DFT-r2SCAN run on rock salt ThC finished: elastic modulus c11 = 231 GPa, elastic modulus c12 = 93.8 GPa, elastic modulus c44 = 85.4 GPa
r2SCAN+rVV10 run on La3Pt3Bi4 (I-43d, cubic) finished: elastic modulus c11 = 116 GPa, elastic modulus c12 = 67.8 GPa, elastic modulus c44 = 27.2 GPa
DFT-r2SCAN run on Mg3Sn7 (C2/m, monoclinic) finished: elastic modulus c11 = 64.1 GPa, elastic modulus c12 = 48.2 GPa, elastic modulus c13 = 40.2 GPa, elastic modulus c22 = 55.5 GPa, elastic modulus c23 = 49.7 GPa, elastic modulus c33 = 57.9 GPa
DFT-r2SCAN run on Ca4MgAl2Si3O14 (P1, triclinic) finished: elastic modulus c11 = 169 GPa, elastic modulus c12 = 53.4 GPa, elastic modulus c13 = 56.8 GPa, elastic modulus c22 = 176 GPa, elastic modulus c23 = 79.5 GPa, elastic modulus c33 = 182 GPa
r2SCAN+rVV10 run on Pd2PtSe6 (C2/m) finished: elastic modulus c44 = 37.7 GPa, elastic modulus c55 = 9.4 GPa, elastic modulus c66 = 6.9 GPa, elastic modulus c15 = 1.0 GPa, elastic modulus c25 = 4.4 GPa, elastic modulus c35 = 17.6 GPa
DFT-r2SCAN run on Ba4SnBi (I41/amd, tetragonal) finished: elastic modulus c11 = 44.4 GPa, elastic modulus c12 = 11.3 GPa, elastic modulus c13 = 11.0 GPa, elastic modulus c33 = 44.8 GPa, elastic modulus c44 = 7.2 GPa, elastic modulus c66 = 7.0 GPa
r2SCAN+rVV10 run on AlAsS3 (C2/m, monoclinic) (remark: elastically unstable) finished: elastic modulus c44 = -16.1 GPa, elastic modulus c55 = 19.3 GPa, elastic modulus c66 = 10.9 GPa, elastic modulus c15 = -2.2 GPa, elastic modulus c25 = 0.0 GPa, elastic modulus c35 = -5.3 GPa
DFT-r2SCAN run on BaAg(SeO4)2 (P-1, triclinic) finished: elastic modulus c11 = 108 GPa, elastic modulus c12 = 37.3 GPa, elastic modulus c13 = 39.2 GPa, elastic modulus c22 = 72.7 GPa, elastic modulus c23 = 32.6 GPa, elastic modulus c33 = 55.2 GPa
r2SCAN+rVV10 run on C20H6F10N2 (P-1, triclinic) finished: elastic modulus c45 = 4.3 GPa, elastic modulus c46 = 8.3 GPa, elastic modulus c56 = 7.6 GPa
DFT-r2SCAN run on LaPdSn2 (P21/m, monoclinic) finished: elastic modulus c44 = 40.9 GPa, elastic modulus c55 = 33.6 GPa, elastic modulus c66 = 35.8 GPa, elastic modulus c15 = -6.8 GPa, elastic modulus c25 = 9.1 GPa, elastic modulus c35 = -2.7 GPa
DFT-r2SCAN run on Ba7Rh(BO3)6 (R-3, rhombohedral) finished: elastic modulus c11 = 99.8 GPa, elastic modulus c12 = 40.9 GPa, elastic modulus c13 = 59.7 GPa, elastic modulus c33 = 141 GPa, elastic modulus c44 = 31.3 GPa, elastic modulus c14 = -0.9 GPa
DFT-r2SCAN run on TiCrSb (Pnma) finished: elastic modulus c11 = 141 GPa, elastic modulus c12 = 71.7 GPa, elastic modulus c13 = 55.5 GPa, elastic modulus c22 = 159 GPa, elastic modulus c23 = 65.9 GPa, elastic modulus c33 = 160 GPa
DFT-r2SCAN run on Li3SmBi2 (P-3m1, trigonal) finished: elastic modulus c11 = 90.4 GPa, elastic modulus c12 = 16.3 GPa, elastic modulus c13 = 18.7 GPa, elastic modulus c33 = 81.9 GPa, elastic modulus c44 = 32.5 GPa, elastic modulus c14 = -15.3 GPa
DFT-r2SCAN run on SrHf7O15 (P-1, triclinic) finished: elastic modulus c24 = 1.8 GPa, elastic modulus c25 = -4.9 GPa, elastic modulus c26 = 4.1 GPa, elastic modulus c34 = 0.0 GPa, elastic modulus c35 = -10.2 GPa, elastic modulus c36 = 5.6 GPa
DFT-r2SCAN run on Ba6Sn2N (P21/c) finished: elastic modulus c44 = 15.4 GPa, elastic modulus c55 = 15.5 GPa, elastic modulus c66 = 14.9 GPa, elastic modulus c15 = -0.5 GPa, elastic modulus c25 = -1.3 GPa, elastic modulus c35 = 1.7 GPa
r2SCAN+U run on Co2(PO4)Cl (C2/c, monoclinic) finished: elastic modulus c11 = 178 GPa, elastic modulus c12 = 90.0 GPa, elastic modulus c13 = 64.0 GPa, elastic modulus c22 = 158 GPa, elastic modulus c23 = 80.7 GPa, elastic modulus c33 = 134 GPa